First-principles data

[r2SCAN+U] Cs₂VF₆ (space group Cmcm): bulk modulus K = 27 GPa
[r2SCAN+U] Sc2V2O7 (space group P-1): bulk modulus K = 152 GPa
[r2SCAN+U] In₂AlCrO₆ (space group R3): bulk modulus K = 194 GPa
[r2SCAN+U] Sr4Nb3VO12 (space group Im-3m): bulk modulus K = 170 GPa